DFT results

Compound & Symmetry & Method & Calculated band gap [eV] \\
\hline
Ta-Cu-Zn compound Ta$_3$CuZn$_2$ & P4/mmm & DFT (PBEsol) & 0.00 \\